gaseous Se(NHMe)(NEtMe), name: (ethylmethylamido)(methylamido)selenium | binary-encounter-Bethe (BEB) theory on G0W0 levels//ωB97X-D3(BJ) (remark: not checked against measurements) | electron-impact ionisation rate coefficient for Maxwellian electrons at kT = 2 eV: 8.7e-16 m³/s | electron-impact ionisation rate coefficient for Maxwellian electrons at kT = 3 eV: 5.8e-15 m³/s | electron-impact ionisation rate coefficient for Maxwellian electrons at kT = 5 eV: 3.3e-14 m³/s | electron-impact ionisation rate coefficient for Maxwellian electrons at kT = 10 eV: 1.6e-13 m³/s
hydroxylated anatase TiO2(001) surface with a terminal OH density of 4.7 nm⁻², reaction O-H* + (O)2Ti(OiPr)2* → (O)3Ti(OiPr)* + iPrOH (later ligand exchange; following O-H* + Ti(OiPr)4 → O-Ti(OiPr)3* + iPrOH and then O-H* + O-Ti(OiPr)3* → (O)2Ti(OiPr)2* + iPrOH; the grafted Ti is bonded to two O of the surface), lateral cell area of 1.28 nm² | HSE06-D3(BJ)//r2SCAN+rVV10 (remark: r2SCAN+rVV10 missed its lab check on barriers; may be largely strain) | ΔE‡ (largest minimum-to-saddle-point energy rise): 0.55 eV | reverse barrier (largest rise from a minimum to a saddle): 0.13 eV
w-ZnO:Co with Co at 8.33% of cation sites, stress-free, single Zn44Co4O48 special quasirandom structure, lowest-barrier path found without constraints for polarization reversal in 48 formula units | r2SCAN+rVV10 (remark: not checked against measurements; a structure has almost no gap, so the k-mesh may be too coarse) | ferroelectric switching barrier: 66.3 meV per formula unit
Al(C2H5)3 + Br → Al(C2H4)(C2H5)2 + HBr abstraction transition state in the gas phase, S = 1/2 pathway | ωB97X-D3(BJ) | imaginary frequency magnitude: 192 1/cm | d(Al–Br) of the additional bond between the reactants: 2.98 Å | Mayer bond order (MBO) of the additional Al–Br bond linking the reactants: 0.26 | sum of Hirshfeld charges on the atoms of the first reactant: 0.10 e | spin density summed over the first reactant's atoms: 0.85
pristine tungsten (110) substrate, N atom (in C8H21N2Si; bonded to 2 C and Si, and to W of the surface) of reacted SiH2(NEt2)2 (split into C8H21N2Si (on W) and H (on W)), coverage = 0.67/nm2 | RPBE ΔSCF on r2SCAN+rVV10 geometries (remark: its lab check passed, but had no case like this; other products may be lower) | N 1s core-level binding energy (CLBE, Fermi-level reference, aligned to one measured peak): 399.03 eV
TiSi2 (titanium disilicide) in Cmcm, orthorhombic, interstitial Ag atom (Ag_i) | DFT (r2SCAN) | partial charge on silver from Bader analysis: -1.70 e | Ag magnetic moment: 0 μ_B | Ω_rel: 28.5 Å^3 | shortest Ag-Si interatomic distance: 2.26 Å | shortest Ag-Ti interatomic distance: 2.80 Å
Pt2Si in I4/mmm, free-standing 1.09 nm diameter [100] nanowire, 24 atoms per repeat, as Pt16Si8, 300 K, current along the wire | PBEsol + non-self-consistent spin-orbit coupling on rescaled r2SCAN geometries (remark: not checked against measurements) | conductance in the ballistic limit (Fermi energy shifted by -0.2 eV): 6.06 G₀ | conductance in the ballistic limit (Fermi energy shifted by -0.1 eV): 5.65 G₀ | conductance in the ballistic limit (Fermi energy shifted by +0.1 eV): 6.06 G₀ | conductance in the ballistic limit (Fermi energy shifted by +0.2 eV): 5.11 G₀
freestanding (111)-oriented Hf0.5Zr0.5O2 thin film 6 cation layers thick, cut from the ferroelectric orthorhombic Pca2_1 phase, polar axis c, Hf and Zr in alternate planes, with 1 × (OH⁻ added on the positive face and H⁺ added on the negative face), doped with 2 Gd for Hf and 1 O vacancy per 45 Å² cell, dopants in the outermost cation layer at the polarization's negative face | one-shot HSE06 on r2SCAN+rVV10 orbitals and geometries (remark: not checked against measurements; includes a lasting rearrangement of the host; sensitive to the arrangement of H; the k-mesh can miss a band edge; 4f levels left out) | ionisation energy EI on the P+ side: 7.34 eV | ionization potential of the negatively polarized surface: 5.94 eV | electron affinity (positive polarization face): 2.44 eV | Eea (negatively polarised face): 1.03 eV | calculated VBM–CBM gap (counting any surface states): 4.9 eV
cristobalite-like germanium diselenide in I-42d, tetragonal, substitutional Pt impurity at the Ge site (Pt_Ge) | r2SCAN+rVV10 with HSE06 band edges (remark: a further charge may be stable; a lower state may be missing) | max. stable charge state q: 1 e
zero-bias junction of FE Hf0.5Zr0.5O2(001) (Pca2_1) with Zr-terminated ZrB2(0001) on both sides, 8 cation planes thick, ordered alloy, AlB2-type ZrB2 strained to fit the film, abrupt single-domain model, polarization counted from cubic fluorite, polarized from bottom to top, with one O moved from the film's outermost layer into the electrode at the top interface, one per 79 Å², neutral cell | r2SCAN+rVV10 (remark: not checked against measurements; the moved atom left the layer that it was put in; the film became distorted at an interface) | number of electrons donated by the defect to the bottom electrode's own atoms (Bader analysis): -0.02 | defect-induced change in total Bader electron population of the top electrode's host atoms: -0.94 | Bader charge on the moved O atom: -1.40 e | penetration of the moved O beyond the electrode's first metal layer: -1.32 Å
amorphous In-Zn-O with In:Zn = 1:2, O atom (bonded to 1 In and 3 Zn; 3.96 Å from the defect) at an O vacancy with two H 4.3 Å away (charge 0; as two H on metals; the missing O was bonded to 4 In; the metals nearest to the vacant site are In at 2.2 Å, In at 2.7 Å, In at 2.7 Å, In at 2.9 Å and Zn at 3.0 Å) | LAK on r2SCAN geometries (remark: such values missed their lab check; a learned potential made the glass; includes a lasting rearrangement of the glass) | ¹⁷O QCC (C_Q): 1.98 MHz
Hf0.5Zr0.5O2:Ta,N (P21/c monoclinic) with 12.5% cation-site Ta and 6.25% anion-site N, relaxed lattice parameters and positions (zero stress), one Hf14Zr14Ta4O60N4 SQS, no configurational averaging | r2SCAN+rVV10 | cell angle beta: 99.3 ° | crystal volume per cation-sublattice site: 34.37 Å^3